α-PbO₂-type TiO₂ with 3 V and 1 Li both substituting for Ti per 16 formula units, stress-free P1 structure, lowest-energy arrangement identified / r2SCAN+rVV10 (remark: not checked against measurements; the α-PbO2-type cell's phonons weren't tested) / mean bond distance around V: 1.780 Å / V-site ECoN: 4.2 / mean bond distance around Ti: 1.933 Å / Ti-site ECoN: 5.4 / mean bond distance around Li: 2.071 Å / Li-site ECoN: 5.8